crystal & symmetry & system & method & remark & result \\
\hline
Cu(acac) + CH$_3$CH$_2$I → Cu(C$_2$H$_5$)(acac)I (oxidative addition, gas phase) & - & acac: acetylacetonate & transition-state theory with Eckart tunneling on PBE0-D3(BJ)//ωB97X-D3(BJ) & the same calculation in ωB97M-V missed its lab check on rates; overstated, as the saddle lies below the reactants; may be far slower at low pressure; backside and radical paths weren't searched & base-10 logarithm of the limiting high-pressure rate constant k$_∞$ in cm³ molecule⁻¹ s⁻¹ at 100 °C -9.9; base-10 logarithm of the limiting high-pressure rate constant k$_∞$ in cm³ molecule⁻¹ s⁻¹ at 200 °C -10.7; base-10 logarithm of the limiting high-pressure rate constant k$_∞$ in cm³ molecule⁻¹ s⁻¹ at 300 °C -11.3; base-10 logarithm of the limiting high-pressure rate constant k$_∞$ in cm³ molecule⁻¹ s⁻¹ at 400 °C -11.8 \\
clean Al(111) & - & ordered monolayer of the amine C12H27N (R-NH2 → RNH2*, R = dodecyl), grafting density 4.84 molecules/nm², 1 per simulation cell & rev-vdW-DF2 & this kind of calculation missed its lab check & SAM thickness (uncoated surface's top atom to molecules' top atom, H atoms excluded) 15.2 Å \\
clean Rh(111) & - & C atom (bonded to H and 2 C, and to Rh of the surface; one of 3 alike) of intact adsorbed Pt(MeCp)Me3, adsorbate coverage of 1.01 per nm² & r2SCAN+rVV10 & partly dissociated, with a bond stretched by over 18% & internuclear distance of the carbon-hydrogen bond 1.08 Å; smallest bond length d(C–C) 1.43 Å; length of the longest carbon–carbon bond 1.50 Å; d(C–Rh_surf) 2.16 Å; height relative to the topmost heavy atom of the surface before adsorption 2.3 Å \\
rhombohedral LaAlO$_3$ & - & pair made of magnesium at the aluminum position and hydrogen at an interstitial site, charge -2, C1 symmetry, local vibrational mode: the 3rd highest of 3 & DFT (r2SCAN) & may depend on the cell's size and k-points & harmonic frequency shift on replacing the defect's hydrogen with deuterium -289.6 1/cm; harmonic isotopic frequency ratio ω_H/ω$_D$ (D substituted for the H atom of the defect) 1.351 \\
a Si vacancy with added H near the interface of HfO2 on Si(001) & - & 3.1 Å into the Si from interface 1, the upper (001) face of Si against HfO2 & hybrid DFT (HSE06) & one site in one model; this method missed its lab check & Fermi-contact term A$_{iso}$ for Si-29, atom of highest spin density, q = -2 -455.7 MHz \\
TiC & Fm-3m & dissolved Sn, rich limits set by the pure elements or spontaneous vacancies, ignoring other compounds & PBEsol on r2SCAN geometries & the same calculation in r2SCAN missed its lab check & equilibrium activation energy for diffusion by the C vacancy mechanism, relative to its most stable site (Ti-rich limit) 3.07 eV; equilibrium activation energy for diffusion by the C vacancy mechanism, relative to its most stable site (C-rich limit) 5.08 eV \\
reaction PtCl2(CO)2* → PtCl2(CO)* + CO* on Si-terminated PtSi(011) (axes b < a < c) precovered with 17.7 Pt per nm² & - & slab cell with a surface area of 1.58 nm² & rev-vdW-DF2 & this method missed its lab check on clean surfaces' barriers; the surface itself rearranges; the clean surface's value is doubtful & coverage-induced shift of the transition-state energy from its clean-surface value, both relative to the gas phase -1.07 eV \\
wurtzite GaN & - & pair made of phosphorus at the nitrogen position and a vacant nitrogen site, charge 0, Cs symmetry, local vibrational mode: the 3rd highest of 3, in a phonon gap & DFT (r2SCAN) & - & fraction of the mode's kinetic energy localized on the defect's P atom 0.75; mode KE fraction on one Ga (2.23 Å from defect P) 0.16; mode KE fraction on one Ga (2.26 Å from defect P) 0.06; inclination to the c axis of the motion of the phosphorus atom in the defect 49 degrees \\
the reaction Co(CO)2* → Co(CO)* + CO* on Al/Co-terminated CoAl(110) precovered with 6.6 Al(CH3) per nm² & - & 0.91 nm² cell & RPBE//rev-vdW-DF2 & this method puts whole depositions too far uphill; the layer rearranges into a higher form than its reference, and a lower one may exist; an adsorbed state may be short-lived & surface reaction energy ΔE, each adsorbate in its own cell -0.86 eV \\
anatase TiO$_2$ & - & vacant titanium site, N↑ − N↓ equivalent to 0 μB at q = -2 and 1 μB at q = -3, higher-lying local minimum at q = -2 & DD-r2SCAN & one charge is never the lowest (negative U) & charge-state transition level (−3/−2) referenced to the VBM 1.52 eV; charge-state transition level (−3/−2) under the CBM 2.45 eV \\
Ni$_2$Al$_3$ & P-3m1 & one P atom captured by the Al monovacancy, most favorable of the nonequivalent Al sites, P surrounded by 5 Ni and 6 Al, counting the cost of creating the vacancy, P supplied by PH$_3$ with H$_2$ evolution, Al chemical potential from its elemental phase & PBEsol on rescaled r2SCAN geometries & not checked against measurements & heat of solution without zero-point correction 0.23 eV; ZPE-corrected solution energy (ZPE from r2SCAN) 0.04 eV \\
adsorbed Hf(NH)F2 on Hf/N-terminated HfN(100) & - & - & rev-vdW-DF2 & - & net Bader charge of the adsorbate -0.66 e; adsorption-induced work function change at a coverage of one adsorbate per 1.03 nm² 0.97 eV; highest adsorbate normal-mode frequency (harmonic approximation) 3431 1/cm \\
w-AlN & - & pair made of lithium at the aluminum position and lithium at the aluminum position, charge -1, spin 1/2, about C1 symmetry, nucleus: Li with 3 N at 1.93 to 1.96 Å, part of the defect, 3.1 Å from the atom with the most spin & DD-PBE0 on HSE06 geometries & the ground state is unsure & a$_{iso}$(⁷Li) -0.53 MHz; anisotropic ⁷Li hyperfine constant b (A∥ = a + 2b) 0.74 MHz; ⁷Li quadrupolar coupling constant C$_Q$ -0.46 MHz; spin density integrated over the atom's Voronoi cell 0.004 electrons \\
amorphous In-Ga-Zn oxide (In:Ga:Zn = 1:3:6) & - & Ga atom (bonded to 4 O; 3.57 Å from the defect) at interstitial H (charge -1; as H on metal; nearest metals In at 1.8 Å, Zn at 1.9 Å, Zn at 2.5 Å, Zn at 3.0 Å and Zn at 3.0 Å) & DFT (r2SCAN) & such values missed their lab check; a learned potential made the glass; usually not the lowest form at this charge & nuclear quadrupole coupling constant C_Q of ⁷¹Ga -13.8 MHz; η$_Q$ 0.52 \\
a-Si$_3$N$_4$ with 4.3 NH$_2$/nm² and 4.3 NH/nm² & - & etch step (*N)2(*NH)SiF + HF(g) + HF(g) → (*N)(*NH)SiF2 + *NH + HF(g) (HF breaking the Si-N back bond (to *N), with a second HF as the proton's relay), Si center, neighbors before reaction F (1.61 Å), N (1.70 Å), N (1.78 Å) and N (1.82 Å), scission of the 1.78 Å bond, 1.16 nm² cell & HSE06-D3(BJ)//r2SCAN+rVV10 & one patch of a glass that a learned potential made; one site of one small amorphous model; the surface is metastable, as it has a lower form & calculated gap between the highest occupied and lowest unoccupied levels of the thin slab before reaction, including surface states 4.55 eV; vacuum-referenced highest occupied eigenvalue of the slab prior to the step -5.40 eV; E$_{LUMO}$ − E$_{vac}$ of the slab before reaction -0.85 eV \\
TaSi2 & P6222 & - & PBEsol on rescaled r2SCAN geometries & not checked against measurements & area-normalized bulk ballistic conductance G$_{bal}$/A along [1-210] at room temperature 0.374 ×10¹⁵ S/m² \\